Calculated properties

CCSD(T)//ωB97X-D3(BJ) predicts that Cu⁻ formation from gaseous Cu(OAc) by electron attachment with loss of neutral OAc (remark: not checked against measurements) has a thermodynamic threshold (T = 0 K) of 2.46 eV.
RPBE on rescaled r²SCAN geometries gives a free-standing 1.21 nm thick (110) film of Rh (Fm-3m) (9 atomic layers, with 9.8 O atoms/nm² adsorbed in an ordered layer on the top face, 300 K, current along [1-10]) (remark: not checked against measurements; functionals differ widely on its moments) a ballistic-limit G/W (chemical potential shift Δμ = -0.2 eV) of 21.6 G₀/nm, a ballistic-limit G/W (chemical potential shift Δμ = -0.1 eV) of 23.3 G₀/nm, a ballistic-limit G/W (chemical potential shift Δμ = +0.1 eV) of 24.1 G₀/nm and a ballistic-limit G/W (chemical potential shift Δμ = +0.2 eV) of 25.3 G₀/nm.
r2SCAN predicts that an O atom (bonded to 3 In; 2.85 Å from the defect) at interstitial H (charge -1; as a hydroxyl; nearest metals In at 2.7 Å, In at 2.7 Å, In at 3.0 Å, In at 3.3 Å and In at 3.5 Å) in amorphous mixed oxide of indium, gallium and zinc in the atomic proportions 3:1:1 (remark: not checked against measurements; a learned potential made the glass; it may ionize in a larger cell; metals trap two of the electrons, and in HSE06 such forms are almost never as stable as charge +1; without the cell's charged background, about 0.2 eV higher per unit of positive charge; with the core hole its sign may differ) has an O 1s binding energy shift in the initial-state approximation, relative to the O mean in the pristine film of 0.11 eV and an O 1s binding energy shift without final-state effects, relative to the same atom in the absence of the defect of -0.05 eV.
PBEsol predicts that TiO$_2$:Al (rutile, 2 Al_Ti + 1 V_O in 8 f.u.) (energetically preferred among sampled configurations, (110) thin film coherent with IrO$_2$, Cm structure, axes a ≤ b of the rutile parent cell) (remark: not checked against measurements; the cell is polar, so this may be a frozen ferroelectric's response; undoped rutile TiO2 comes out much too soft; includes local shifts around the defects) has an ionic polarisation using formal charges of 24.0 μC/cm2.